First-principles data

At the DFT (r2SCAN) level, scandium nickel borocarbide (Cmcm, #63) shows a bulk modulus of 191 GPa.